Task: estimate the DFT (r2SCAN) result for the recoil ejection of HfF from the surface of initially clean amorphous HfO2 in which O is replaced by 2 F, 0.8 per square nanometre (HfF kicked as a unit along the outward surface normal, shared ligands included, bound by 5 Hf-O and 1 F-Hf bonds, Hf 1.08 Å below the topmost atom, 1.19 nm² supercell, T = 0 K) (remark: a learned potential made the glass).
Answer: mean Bader charge ⟨q_O⟩ of its bonding partners before the recoil -1.27 e